First-principles data

At the r2SCAN level, Ag substituting for Cu in L12 AuCu3 (Pm-3m) (1 in 24) shows a substitution energy of 0.33 eV.
At the optPBE-vdW level, Ti substituting for Ta (site 2 of 2) in Ta3Nb4C7 (R-3m) (16.7% Ti) shows a D(E) averaged from about 0.4 eV below to about 0.4 eV above EF of 0.347 states/eV per atom.
According to HISS, the (0 0 1) face of KGaH2 (Cmcm) (13.5 Å thick film) has an E_vac − E_VBM of 2.89 eV.
At the MACE-MPA-0 (machine-learned potential) level, a substitutional Cu impurity at the Ni site (Cu_Ni) in Pt2NiZn (P4/mmm) (1 out of 8) shows a substitution energy of -0.23 eV.
According to PBEsol, the (1 0 0) face of V5Cr (Cmmm) (4.1 Å thick film) has a D(E) averaged from about 0.2 eV below to about 0.2 eV above EF of 1.704 states/eV per atom.
According to PBEsol, Pt4I3Br9 (P1) has an electron effective mass m* of 0.45 m_0.
According to r2SCAN, the (1 0 0) face of ZrTiCu (P4/nmm) (4.6 Å thick film) has a D(E) averaged from about 0.2 eV below to about 0.2 eV above EF of 1.389 states/eV per atom.
At the HSE06 level, Y8C3N (R-3m) shows a ΔHf of -0.62 eV atom⁻¹.
At the r2SCAN level, Sc2Pd2Pb (P4/mbm) shows a D(E) averaged from about 0.4 eV below to about 0.4 eV above EF of 0.526 states/eV per atom.
At the HSE06 level, a neutral Pd vacancy (8-fold site) in Pd4CuAl3 (P4/mmm) (32-atom cell) shows a D(E) averaged from about 0.4 eV below to about 0.4 eV above EF of 0.258 states/eV per atom.
According to EAM (force field), the (0 1 0) face of Ta3Mo (Immm) (4.6 Å thick film) has a surface energy per unit area of 2.07 J m⁻².
At the LDA level, a substitutional Si impurity at the Al site (Si_Al) (next to 3 P and 1 Sb) in Al5PAsSb3 (R3m) (1 out of 20) (remark: doubtful: it includes the strain energy of another functional's geometry) shows a substitution energy of 1.73 eV.
At the v2-sregTM level, WRh6Sn (P4/mmm) shows a D(E) averaged from about 0.4 eV below to about 0.4 eV above EF of 0.661 states/eV per atom.
At the SCAN+rVV10 level, neutral antisite Se on the Te sublattice (Se_Te) (site 2 of 2) in Pt5S5Se3Te2 (P3m1) (45 atoms per supercell) shows a D(E) averaged from about 0.4 eV below to about 0.4 eV above EF of 0.234 states/eV per atom.
According to PBEsol, the (0 1 0) face of HgTl2SnI4 (C2/m) (7.0 Å thick film) has a CBM depth below vacuum of 3.94 eV.
At the HISS level, the (1 0 1) face of ZrCo2Ni4 (I4/mmm) (7.3 Å thick film) shows a calculated Eg of 0.00 eV.
According to r2SCAN, the (1 0 1) face of Ni5CuAl4 (P4/mmm) (11.3 Å thick film) has an E_vac − EF of 4.26 eV.
According to TM, a substitutional Zr impurity at the La site (Zr_La) in LaScAl4 (F-43m) (doped with 25% zirconium) has a D(E) averaged from about 0.4 eV below to about 0.4 eV above EF of 0.564 states/eV per atom.
According to HSE06, a film, in (110) orientation, of Sc2PtPd (≈9 Å thick, Pd → Ru substitution at the outermost Pd sites) (remark: doubtful) has a D(E) averaged from about 0.2 eV below to about 0.2 eV above EF of 0.433 states/eV per atom.
According to HSE06+BSE, Ta2SbO7F (Cmmm) has a real part of the complex refractive index at 589 nm with excitonic effects of 2.200.
According to MACE-MPA-0 (machine-learned potential), a substitutional Sb impurity at the Se site (Sb_Se) (next to 1 Cd, 1 Mg and 2 Zn) in MgCdZn2Se4 (Cm) (1 out of 16) has a substitution energy of 2.09 eV.
According to TM, Ag2Zn2AlGaTe6 (P1) (remark: doubtful: it includes the strain energy of another functional's geometry) has a mixing energy relative to AgZnGaTe3 and AgZnAlTe3 in the Cm structure of 0.212 meV per atom.
At the HISS level, a substitutional Ag impurity at the Ni site (Ag_Ni) in TiNiAl5 (P4/mmm) (1 out of 4) shows a D(E) averaged from about 0.4 eV below to about 0.4 eV above EF of 0.350 states/eV per atom.
According to HSE06, the (0 1 0) face of SrAu3Sn3 (Pmmn) (11.2 Å thick film) has a D(E) averaged from about 0.2 eV below to about 0.2 eV above EF of 0.279 states/eV per atom.
At the PBEsol level, Hf3Ir2CuAl3 (P-62m) shows a ΔHf of -0.76 eV atom⁻¹.
At the r2SCAN+SOC level, the (110) surface of AuAg6Zn2 (C2/m) (11.4 Å film) shows an E_vac − EF of 4.17 eV.
According to r2SCAN+D3(BJ), a substitutional Zn impurity at the Hg site (Zn_Hg) in HHgOF (P212121) (1 out of 8) has a lattice constant a of 4.871 angstrom, a b of 5.818 angstrom, a length of lattice vector c of 6.828 angstrom, a doped-site bond distance d_avg, averaged over the 2 nearest neighbours of 2.010 angstrom and a volumetric strain based on volume per atom of -3.758 %.
At the LDA level, the (1 0 0) face of Na5GaGe2 (P21/m) (11.1 Å thick film) shows a D(E) averaged from about 0.2 eV below to about 0.2 eV above EF of 0.130 states/eV per atom.
According to r2SCAN+D3(BJ)-ATM, neutral antisite Ru on the Al sublattice (Ru_Al) (site 1 of 6) in WRuCu2Al6 (Amm2) (30-atom supercell, referenced to the pure elements) has a defect formation enthalpy ΔHf of 0.42 eV.
At the r2SCAN level, a substitutional Si impurity at the N site (Si_N) in K2N2F (P-1) (1 out of 14) shows a D(E) averaged from about 0.4 eV below to about 0.4 eV above EF of 0.370 states/eV per atom.
According to PBEsol, the (0 0 1) face of Ag4Zn2Ga5 (C2/m) (18.9 Å thick film) has an E_vac − EF of 4.58 eV.
At the PET-MAD-S 1.6 (machine-learned potential) level, Ti2Ta (P6/mmm) shows a C44 of 18.43 GPa, a νH of 0.373, a polycrystalline longitudinal sound velocity of 4.362 km s⁻¹, a transverse sound velocity vt of the polycrystalline aggregate of 1.962 km s⁻¹ and a ΘD (elastic) of 254.5 K.